Calculated properties

| Compound | System | Functional | Remark | Energy change on moving the solute from a substitutional site in bulk Ir to the most stable segregation site [eV] |
|---|---|---|---|---|
| W-doped Σ3 (112)[1-10] symmetric tilt grain boundary of fcc Ir | 1 solute atom per 0.72 nm² | RPBE | the same calculation in r2SCAN missed its lab check | 0.09 |
| Al at the coincidence interface of Ir(111) with Si-terminated 3C-SiC(111) | one solute atom per 0.77 nm², matched at 4:3 surface cells, rotated by 30°, SiC strained by 1.9% and 1.9% | DFT-r2SCAN | not checked against measurements; an idealized interface, with no sites tried inside the SiC | -0.30 |